Calculated properties

| Compound | Space group | Functional | Remark | P type limit above valence band [eV] | N type limit below conduction band [eV] |
|---|---|---|---|---|---|
| BeSiAsP | I2$_1$2$_1$2$_1$ | r2SCAN with HSE06 band edges | - | -0.20 | -0.18 |
| LiNbO3-type zinc tin trioxide | - | r2SCAN with HSE06 band edges | - | 1.81 | -0.87 |
| chalcopyrite cadmium silicon diphosphide | - | r2SCAN with HSE06 band edges | - | -0.07 | -0.09 |
| BaZn(BO$_3$)F | P$\bar{6}$ | r2SCAN with HSE06 band edges | only lower bounds | 1.84 | 1.44 |
| ordered Mg$_{0.5}$Cd$_{0.25}$Zn$_{0.25}$Se | I$\bar{4}$2m | r2SCAN+rVV10 with HSE06 band edges | - | 0.09 | -0.29 |
| half-Heusler ScPtSb | - | r2SCAN with HSE06 band edges | - | -1.36 | -0.16 |
| CaHfS3 | Pnma | r2SCAN with HSE06 band edges | - | 0.63 | -0.25 |
| beta-GaS | P63/mmc | r2SCAN+rVV10 with HSE06 band edges | - | -0.05 | -0.26 |